PBEsol at r2SCAN's lattice run on wurtzite aluminium nitride (space group P6₃mc), phosphorus substituting for aluminum (P_{Al}), q = +2, C3v finished: average distance between the defect P atom and 4 neighboring N atoms = 1.695 Å